PdAuIn$_{2}$ (P4/mmm), keeping the PdNiIn$_{2}$ lattice
functional: r2SCAN
⟨d$_{NN}$⟩: 2.745 angstrom
mean Au-site bond distance (CN = 8): 2.809 angstrom

TaPdS$_{2}$ (R$\bar{3}$m), keeping the VPdS$_{2}$ lattice
functional: PBEsol
⟨d$_{NN}$⟩: 2.216 angstrom
mean Ta-site bond distance (CN = 6): 2.376 angstrom

Ba2LuPO6 (Fm-3m)
functional: r2SCAN
⟨d$_{NN}$⟩: 2.016 angstrom
a-axis length: 7.965 angstrom
mean P-site bond distance (CN = 6): 1.754 angstrom

Sc3As2S (Immm), -3% biaxial strain in the (100) plane, other dimensions held
functional: r2SCAN
⟨d$_{NN}$⟩: 2.616 angstrom
smallest first-neighbour distance of scandium: 2.616 angstrom
longest center-to-vertex distance in the Sc coordination polyhedron: 2.663 angstrom

RbAgO$_{2}$ (Pmmm), keeping the KAgO$_{2}$ lattice
functional: HSE06
⟨d$_{NN}$⟩: 2.205 angstrom
mean Rb-site bond distance (CN = 10): 2.894 angstrom

In$_{2}$ScAlAs$_{4}$ (R3m), keeping the In$_{2}$GaAlAs$_{4}$ lattice
functional: r2SCAN
⟨d$_{NN}$⟩: 2.523 angstrom
mean Sc-site bond distance (CN = 4): 2.573 angstrom

TiRh (Cmcm), on the lattice of VRh
functional: r2SCAN
⟨d$_{NN}$⟩: 2.574 angstrom
average distance from the Ti site to the atoms in its nearest-neighbour shell: 2.656 angstrom

CdAl$_{2}$Se$_{4}$ (P$\bar{4}$2m), keeping the CuAl$_{2}$Se$_{4}$ lattice
functional: r2SCAN
⟨d$_{NN}$⟩: 2.398 angstrom
mean Cd-site bond distance (CN = 4): 2.562 angstrom

FeB$_{2}$ (Pmmn), keeping the RuB$_{2}$ lattice
functional: PBEsol
⟨d$_{NN}$⟩: 1.943 angstrom
mean Fe-site bond distance (CN = 8): 2.175 angstrom

In$_{4}$BAs$_{2}$PSb$_{2}$ (Cm), ε$_{biax}$ = -2.4% in the (001) plane, all other strains zero
functional: r2SCAN
⟨d$_{NN}$⟩: 2.405 angstrom
smallest first-neighbour distance of indium: 2.516 angstrom
longest center-to-vertex distance in the In coordination polyhedron: 2.803 angstrom

CdLa2N2 (I4/mmm)
functional: r2SCAN
remark: doubtful: two programs disagree under PBEsol
⟨d$_{NN}$⟩: 2.431 angstrom
lattice parameter c: 14.29 angstrom
mean Cd-site bond distance (CN = 2): 2.447 angstrom

Pb$_{2}$Sn$_{2}$Se$_{2}$STe (Cm), (001) in-plane biaxial strain of +2%
functional: HSE06
remark: doubtful: the cells may differ in a second way, such as a distortion that only some of them made, so their differences needn't come from the stated change
⟨d$_{NN}$⟩: 2.898 angstrom

Cd2MgAsClI2 (Pm), cell parameters taken from MgZn2AsClI2
functional: r2SCAN
⟨d$_{NN}$⟩: 2.559 angstrom
average distance from the Cd site to the atoms in its nearest-neighbour shell: 2.651 angstrom

AgSb3S6 (P-1), on the lattice of AgBi3S6
functional: r2SCAN
⟨d$_{NN}$⟩: 2.553 angstrom
average distance from the Sb site to the atoms in its nearest-neighbour shell: 2.865 angstrom

AlB2-type TiB2 (P6/mmm), +2.4% biaxial strain in the (10-10) plane, other dimensions held
functional: r2SCAN
⟨d$_{NN}$⟩: 1.967 angstrom
smallest first-neighbour distance of boron: 1.750 angstrom
longest center-to-vertex distance in the B coordination polyhedron: 1.776 angstrom

Au2CuSn (R3m), -1.5% biaxial strain in the (10-10) plane, other dimensions held
functional: r2SCAN
⟨d$_{NN}$⟩: 2.604 angstrom
smallest first-neighbour distance of copper: 2.577 angstrom
longest center-to-vertex distance in the Cu coordination polyhedron: 2.669 angstrom